Hf0.5Zr0.5O2:Mg (Pca2₁, 3.12% cation-site substitution, 1.56% of O sites vacant for charge balance), (001) film, equibiaxial strain +1%, one SQS realization, cell contents Zr16Hf15MgO63 | r2SCAN meta-GGA (remark: not checked against measurements) | computed energy band gap (counting any defect levels): 4.15 eV
Mg-Ta codoped zincblende AlN with 4.17% and 2.08% of the cations replaced, respectively, zero external stress, random alloy modelled by one Al45Mg2TaN48 SQS | HSE06 on r2SCAN+rVV10 geometries (remark: this method missed its lab check) | computed energy band gap (counting any defect levels): 3.28 eV
TiO2 (anatase, 8 f.u. cell, 1 Zr in place of Ti), epitaxial (001) film, -2% in-plane biaxial strain, P1 symmetry | HSE06 on r2SCAN+rVV10 geometries (remark: not checked against measurements) | computed energy band gap: 3.93 eV
t-HfO2 (space group P42/nmc) co-doped with 12.5% Gd and 6.25% Ge on cation sites plus 3.12% compensating V_O per O site, zero external stress, random alloy modelled by one Hf26Gd4Ge2O62 SQS | HSE06 on r2SCAN+rVV10 geometries (remark: not checked against measurements; the tetragonal cell is distorted, and is tetragonal only on average; 4f levels left out) | computed energy band gap (counting any defect levels): 5.86 eV
layered perovskite Sr3Ti2O7 (Ruddlesden-Popper type) with Ba occupying 4 of the Sr sites in every 2 formula units, lowest arrangement found, stress-free, space group Fmm2 | HSE06 on r2SCAN+rVV10 geometries (remark: not checked against measurements) | computed energy band gap: 3.63 eV
tetragonal-phase ZrO2 (P42/nmc) with substitutional nitrogen on 3.12% of the anion sublattice and 1.56% of oxygen sites left empty as compensating vacancies, Zr32O61N2 cell at its equilibrium lattice parameters | HSE06 on r2SCAN+rVV10 geometries (remark: not checked against measurements) | computed energy band gap (counting any defect levels): 4.96 eV
monoclinic (P21/c) ZrO2 with Sn on 6.25% of the cation sites and uncompensated vacancies on 3.12% of the O sites, stress-free, one quasi-random Zr30Sn2O62 cell | HSE06 on r2SCAN+rVV10 geometries (remark: not checked against measurements) | computed energy band gap (counting any defect levels): 3.45 eV
wurtzite Ga0.75Sc0.25N alloyed with Lu at 2.08% of the cation sites, zero external stress, random alloy modelled by one Ga35Sc12LuN48 SQS | DFT (PBEsol) (remark: the same calculation in HSE06 missed its lab check) | computed energy band gap (counting any defect levels): 2.38 eV
antipolar orthorhombic (Pbca) ZrO2 with Si on 6.25% of the cation sites, clamped to the polar phase's (111) plane at 0% biaxial strain, in its own lowest orientation, one quasi-random Zr30Si2O64 cell | r2SCAN+rVV10 (remark: not checked against measurements) | computed energy band gap (counting any defect levels): 3.98 eV
Pca2_1 HfO2 with 12.5 cat.% Y clustered on adjacent cation sites and compensating V_O on 3.12% of O sites, Hf28Y4O62 cell at its equilibrium lattice parameters | DFT-LDA (remark: not checked against measurements) | computed energy band gap (counting any defect levels): 4.00 eV
wurtzite AlN with Y on 8.33% of the cation sites, (0001) film at 0% biaxial strain, one quasi-random Al44Y4N48 cell | HSE06 on r2SCAN+rVV10 geometries (remark: this method missed its lab check) | computed energy band gap (counting any defect levels): 4.96 eV
wurtzite AlN alloyed with Sc at 33.3% of the cation sites, (0001) film, equibiaxial strain 0%, one SQS realization, cell contents Al32Sc16N48 | HSE06 on r2SCAN+rVV10 geometries (remark: this method missed its lab check) | computed energy band gap (counting any defect levels): 4.58 eV
180-degree domain wall lying in (100) in ferroelectric Pca21 ZrO2, with the tetragonal pattern kept and the polar layers in register | HSE06 on r2SCAN+rVV10 geometries (remark: not checked against measurements) | computed energy band gap (of a single domain, on the supercell's k-mesh): 5.52 eV | computed energy band gap (with the walls, on the supercell's k-mesh): 5.48 eV | valence band maximum relative to that of a single domain: 0.02 eV | ΔE_c relative to a single domain: -0.03 eV
perovskite compound PbTiO3, (001) film at 0% biaxial strain, space group Amm2 | DFT-LDA (remark: not checked against measurements) | computed energy band gap: 1.71 eV
brookite TiO2 with 1 Sr for Ti and 1 O vacancy in 16 formula units, lowest arrangement found, stress-free, space group P1 | HSE06 on r2SCAN+rVV10 geometries (remark: not checked against measurements; the brookite cell is partly reconstructed; the brookite cell's phonons weren't tested) | computed energy band gap: 4.11 eV
wurtzite Zn0.67Mg0.33O alloyed with Sr at 8.33% of the cation sites, zero stress, single Zn28Mg16Sr4O48 SQS, lowest-energy unconstrained switching path found, 48 f.u. reversed | HSE06 on r2SCAN+rVV10 geometries | computed energy band gap (at the transition state): 3.37 eV
Ruddlesden-Popper Sr3Hf2O7, (001) film at -2% biaxial strain, space group C2/c | HSE06 on r2SCAN+rVV10 geometries (remark: not checked against measurements) | computed energy band gap: 5.92 eV
Hf0.5Zr0.5O2:Gd (Pca2₁, 6.25% cation-site substitution, 1.56% of O sites vacant for charge balance), in-plane lattice fixed to the polar phase's (111) plane at +1% biaxial strain, most stable orientation of this phase, one Hf15Zr15Gd2O63 special quasirandom structure | r2SCAN+rVV10 (remark: not checked against measurements; 4f levels left out) | computed energy band gap (counting any defect levels): 3.79 eV
monoclinic (P21/c) ZrO2 with Y on 12.5% and Ce on 6.25% of cation sites and compensating vacancies on 3.12% of O sites, zero external stress, random alloy modelled by one Zr26Y4Ce2O62 SQS | HSE06 hybrid DFT (remark: not checked against measurements) | computed energy band gap (counting any defect levels): 3.99 eV
wurtzite GaN alloyed with In at 16.7% of the cation sites, (0001) film, equibiaxial strain +1%, one SQS realization, cell contents Ga40In8N48 | HSE06 on r2SCAN+rVV10 geometries (remark: this method missed its lab check) | computed energy band gap (counting any defect levels): 2.56 eV
Ce-doped antipolar orthorhombic Pbca ZrO2 with 6.25% of the cation sites occupied by Ce, in-plane lattice fixed to the polar phase's (111) plane at +2% biaxial strain, most stable orientation of this phase, one Zr30Ce2O64 special quasirandom structure | DFT (PBEsol) (remark: not checked against measurements) | computed energy band gap (counting any defect levels): 2.08 eV
t-HfO2 (P42/nmc), pinned to the (001) surface mesh of the polar phase at -3% biaxial strain, own lowest-energy film orientation | HSE06 on r2SCAN+rVV10 geometries (remark: not checked against measurements) | computed energy band gap: 6.23 eV
ZrO2 in the polar orthorhombic Pca2₁ phase with Y on 12.5% of the cation sublattice, layered by filling adjacent cation planes ⊥ b in turn, and charge-compensating vacancies on 3.12% of O sites, no applied stress, Zr28Y4O62 supercell, polarization reversed uniformly by way of the tetragonal phase | HSE06 on r2SCAN+rVV10 geometries (remark: the polar phase is strongly distorted; includes an atom's hop to another site) | computed energy band gap (at the transition state): 5.44 eV
layered hexagonal (held flat) Ga0.75Sc0.25N with O on 12.5% of the anion sites and compensating vacancies on 4.17% of the cation sites, stress-free, one quasi-random Ga34Sc12N42O6 cell | r2SCAN+rVV10 (remark: the same calculation in HSE06 missed its lab check) | computed energy band gap (counting any defect levels): 2.12 eV
anatase polymorph of TiO2 with 1 O-site vacancy and substitution of 2 Ti by Al per 8 formula units, most stable configuration found, cell and ions fully relaxed, P-1 symmetry | r2SCAN+rVV10 (remark: not checked against measurements; the anatase cell is partly reconstructed; a lower form of the anatase cell exists) | computed energy band gap: 3.17 eV
wurtzite GaN with hafnium substituted on 12.5% of cation sites and a compensating cation-vacancy concentration of 4.17% of cation sites, σ = 0, Ga40Hf6N48 SQS (one configuration), homogeneous P reversal, wurtzite → h-BN-like → inverted wurtzite | HSE06 on r2SCAN+rVV10 geometries | computed energy band gap (at the transition state): 2.73 eV
tetragonal HfO2 (P42/nmc) with Si on 12.5% of cation sites in a layer-by-layer filling of adjacent cation planes normal to the polar phase's c axis, Hf28Si4O64 cell at its equilibrium lattice parameters | r2SCAN+rVV10 (remark: not checked against measurements; the tetragonal cell is distorted, and is tetragonal only on average) | computed energy band gap (counting any defect levels): 5.09 eV
3-layer-thick H-MoTe2 film stacked AbA-CaC-AbA, sites labeled bottom to top, uppercase for anions and lowercase for cations | DFT-LDA (remark: not checked against measurements) | computed energy band gap: 0.86 eV
layered hexagonal (held flat) GaN with In on 25% of the cation sites, stress-free, one quasi-random Ga36In12N48 cell | DFT (PBEsol) (remark: the same calculation in HSE06 missed its lab check) | computed energy band gap (counting any defect levels): 0.87 eV
wurtzite Al0.75Sc0.25N alloyed with Y at 12.5% of the cation sites, zero stress, single Al30Sc12Y6N48 SQS, lowest-energy unconstrained switching path found, 48 f.u. reversed | HSE06 on r2SCAN+rVV10 geometries | computed energy band gap (at the transition state): 3.87 eV
GaN:B (6.25 cat%), layered hexagonal structure with the layers fixed flat, zero external stress, random alloy modelled by one Ga45B3N48 SQS | HSE06 on r2SCAN+rVV10 geometries (remark: this method missed its lab check) | computed energy band gap (counting any defect levels): 3.08 eV
Zn-Si codoped zincblende GaN with 25% and 25% of the cations replaced, respectively, zero external stress, random alloy modelled by one Ga24Zn12Si12N48 SQS | r2SCAN meta-GGA (remark: the same calculation in HSE06 missed its lab check) | computed energy band gap (counting any defect levels): 1.73 eV